Computed values

r2SCAN+rVV10//rev-vdW-DF2 gives cyclo[CCCH2CH2CCCH2CH]* + * → cyclo[CCCH2CH2CCCHCH]* + H* over Ir(100) (remark: the same calculation in rev-vdW-DF2 missed its lab check) an activation energy from the adsorbed reactant of 1.06 eV.
r2SCAN+rVV10//rev-vdW-DF2 gives the reaction Ni(CH2CHCH2)(Cp)* → Ni(Cp)* + CH2CHCH2* on Ni-terminated δ-Ni2Si(100) (axes b < a < c) precovered with 5.7 CH3 per nm² (in-plane cell area 1.05 nm²) (remark: the same calculation in rev-vdW-DF2 missed its lab check on clean surfaces' barriers; the layer rearranges into a higher form than its reference, and a lower one may exist) an activation energy from the adsorbed reactant of 1.48 eV and an apparent activation energy relative to the gas-phase reactant of 0.69 eV.
RPBE//rev-vdW-DF2 predicts that the reaction Ti(N(CH3)2)2Cl2* → Ti(N(CH3)2)2Cl* + Cl* on Al-terminated Al3Ti(110) precovered with 17.1 H per nm² (in-plane cell area 1.4 nm²) (remark: the layer rearranges into a higher form than its reference, and a lower one may exist; the barrier may be far too high, as the path may not begin at the reactant's lowest pose; the search may have missed a lower arrangement of the layer; the reactant is unbound in this method, so this means little; the top lies below the separated reactants or products) has an activation energy from the adsorbed reactant of -0.09 eV.
rev-vdW-DF2 predicts that the reaction Ni(tmeda)Cl2* → NiCl2* + tmeda* on Ni/Si-terminated NiSi(111) precovered with 2.6 H per nm² (1.54 nm² cell, tmeda: tetramethylethylenediamine) (remark: this method missed its lab check on clean surfaces' barriers; an adsorbed state may be short-lived; the path may rise further; only an estimate, as no saddle converged) has an activation energy from the adsorbed reactant of 0.30 eV.
RPBE//rev-vdW-DF2 gives the reaction O2* → 2 O* on Rh(111) precovered with 2.5 Me-amd per nm² (1.57 nm² cell, Me-amd: N,N'-dimethylacetamidinate) an activation energy from the adsorbed reactant of 0.11 eV and an Ea,rev (from separately adsorbed products) of 2.52 eV.
RPBE//rev-vdW-DF2 predicts that the SiH3CH3* → SiH2CH3* + H* step on CsCl-type RuSi(110) with Ru/Si termination and a PF3 precoverage of 3.1 nm⁻² (in-plane cell area 0.97 nm²) (remark: it may split as it lands) has an activation energy from the adsorbed reactant of 0.30 eV.
rev-vdW-DF2 gives SiH4* → SiH3* + H* on tetragonal WSi2(112), Si-terminated, 4.0 N(CH3)2 nm⁻² precoverage (in-plane cell area 1.24 nm²) (remark: this method missed its lab check on clean surfaces' barriers) an activation energy from the adsorbed reactant of 0.74 eV, an Ea,rev (from separately adsorbed products) of 1.39 eV and an apparent activation energy relative to the gas-phase reactant of 0.51 eV.
RPBE//rev-vdW-DF2 predicts that the reaction Zr(C2H5)CpCl2* → ZrCpCl2* + C2H5* on Al-terminated D023-ZrAl3(110) (remark: a bond is so stretched that an adsorbate may be little more than its pieces; the top lies below the separated reactants or products) has an activation energy from the adsorbed reactant of -0.03 eV.
r2SCAN+rVV10//rev-vdW-DF2 gives the surface reaction CH2* → CH* + H* over η2-CuAl(001) (Al/Cu termination, b < c < a setting) (remark: the same calculation in rev-vdW-DF2 missed its lab check) an activation energy from the adsorbed reactant of 1.44 eV.
rev-vdW-DF2 predicts that the reaction Al(CH3)2Cl* → Al(CH3)2* + Cl* on Al-terminated Al3Ta(110) precovered with 8.6 CH3O per nm² (1.4 nm² cell) (remark: this method missed its lab check on clean surfaces' barriers; an adsorbed state may be short-lived; the layer has a lower arrangement that the search missed; the saddle has no imaginary mode on a rigid slab; the surface itself rearranges; the layer rearranges into a higher form than its reference, and a lower one may exist) has an activation energy from the adsorbed reactant of 2.04 eV.
RPBE//rev-vdW-DF2 gives the decomposition of adsorbed CH3CCHC to adsorbed CH2CCHC and adsorbed H on silicon-terminated HfSi(210) (indexed with b < c < a) an activation energy from the adsorbed reactant of 0.98 eV.
optB88-vdW//rev-vdW-DF2 gives the elementary step H2* → 2H* on Ru(0001) in the presence of 2.9 CH2CHCH2* per nm² (in-plane cell area 1.02 nm²) (remark: the same calculation in rev-vdW-DF2 missed its lab check on clean surfaces' barriers) an activation energy from the adsorbed reactant of 0.03 eV, an Ea,rev (from separately adsorbed products) of 0.69 eV, an apparent activation energy relative to the gas-phase reactant of -0.31 eV and a ΔEa,app (covered − clean), with gas-phase reference states of 0.08 eV.
r2SCAN+rVV10//rev-vdW-DF2 predicts that the reaction Co(acac)3* → Co(CH3C(O)CHC(CH2)O)(acac)2* + H* on Si-terminated CoSi2(111) precovered with 6.1 Co per nm² (1.49 nm² cell, acac: acetylacetonate) (remark: the same calculation in rev-vdW-DF2 missed its lab check on clean surfaces' barriers; may include the slab's own magnetism; the barrier may be too high, as the path starts above the reactants' lowest state) has an activation energy from the adsorbed reactant of 0.57 eV.
RPBE//rev-vdW-DF2 predicts that the reaction Cu(CH3NC(CH2)NCH3)* → Cu* + CH3NC(CH2)NCH3* on Al/Cu-terminated θ-CuAl2(101) (remark: the saddle has no imaginary mode on a rigid slab) has an activation energy from the adsorbed reactant of 0.53 eV.
r2SCAN+rVV10//rev-vdW-DF2 gives the reaction Co(iPr-amd)2* → Co(CH3CH(CH3)NC(CH3)NC(CH3)CH3)(iPr-amd)* + H* on Co/Si-terminated CoSi(100) precovered with 20.5 Co per nm² (1.56 nm² cell, iPr-amd: N,N'-diisopropylacetamidinate) (remark: the same calculation in rev-vdW-DF2 missed its lab check on clean surfaces' barriers; the energy of spin polarization is rev-vdW-DF2's; the slab's lower magnetic state isn't used; may be off by tenths of an eV, from the treatment of spin; may be bound too weakly, as this method favours another spin) an activation energy from the adsorbed reactant of 0.71 eV.
r2SCAN+rVV10//rev-vdW-DF2 gives the reaction Nb(CH3)* → Nb* + CH3* on Si-terminated NbSi2(10-12) precovered with 9.8 Si per nm² (in-plane cell area 1.53 nm²) (remark: the same calculation in rev-vdW-DF2 missed its lab check on clean surfaces' barriers; the surface itself rearranges) an activation energy from the adsorbed reactant of 0.58 eV and an Ea,rev (from separately adsorbed products) of 1.51 eV.
rev-vdW-DF2 predicts that the reaction NiI* → Ni* + I* on Al-terminated Ni2Al3(10-11) (remark: this method missed its lab check) has an activation energy from the adsorbed reactant of 0.40 eV.
optB88-vdW//rev-vdW-DF2 gives CH3CHC* dissociation to CH2CHC* + H* on the Ti5Si3(0001) surface exposing both Si and Ti (remark: the same calculation in rev-vdW-DF2 missed its lab check; the program warned about an electronic state; the barrier may be too low, as DFT didn't follow the whole path) an activation energy from the adsorbed reactant of 0.67 eV.
r2SCAN+rVV10//rev-vdW-DF2 gives the reaction HfHCpCl2* → HfCpCl2* + H* on Hf/N-terminated HfN(100) (remark: the same calculation in rev-vdW-DF2 missed its lab check) an activation energy from the adsorbed reactant of 1.06 eV.
optB88-vdW//rev-vdW-DF2 gives the reaction Ru(acac)2(CO)2* → Ru(acac)2(CO)* + CO* on Al-terminated RuAl(100) precovered with 22.3 Ru per nm² (1.61 nm² cell, acac: acetylacetonate) (remark: the same calculation in rev-vdW-DF2 missed its lab check on clean surfaces' barriers; the program warned about an electronic state; the search may have missed a lower arrangement of the layer) an activation energy from the adsorbed reactant of 1.23 eV and an apparent activation energy relative to the gas-phase reactant of -3.94 eV.
optB88-vdW//rev-vdW-DF2 predicts that the reaction Mo((CH3)3CN)2(N(CH3)2)2* → Mo((CH3)3CN)2(CH3NCH2)(N(CH3)2)* + H* on Si-terminated Mo3Si(110) (remark: the same calculation in rev-vdW-DF2 missed its lab check) has an activation energy from the adsorbed reactant of 0.99 eV.
optB88-vdW//rev-vdW-DF2 predicts that SiBrCl* dissociation into SiBr* + Cl* on ScSi(010) (Sc/Si termination, c < a < b setting) (remark: the same calculation in rev-vdW-DF2 missed its lab check; the barrier may be far too high, as the path may not begin at the reactant's lowest pose; the saddle is mainly another motion than the bond's breaking) has an activation energy from the adsorbed reactant of 0.64 eV.
optB88-vdW//rev-vdW-DF2 gives SiH3N(CH3)2* → SiH2N(CH3)2* + H* on I-precovered, Si-terminated tetragonal MoSi2(112) (5.6 I/nm²) (in-plane cell area 1.24 nm²) (remark: the same calculation in rev-vdW-DF2 missed its lab check on clean surfaces' barriers; the surface itself rearranges; the layer rearranges into a higher form than its reference, and a lower one may exist; the search may have missed a lower arrangement of the layer) an activation energy from the adsorbed reactant of 0.57 eV.
rev-vdW-DF2 gives the reaction Si3H8* → SiH3SiH2* + SiH3* on Si-terminated PtSi(011) (axes b < a < c) precovered with 3.8 CH2CHCH2 per nm² (1.58 nm² cell) (remark: this method missed its lab check on clean surfaces' barriers; the layer rearranges into a higher form than its reference, and a lower one may exist; a lower path, on which other bonds change too, may exist) an activation energy from the adsorbed reactant of 2.24 eV, an Ea,rev (from separately adsorbed products) of 3.01 eV and an apparent activation energy relative to the gas-phase reactant of 1.75 eV.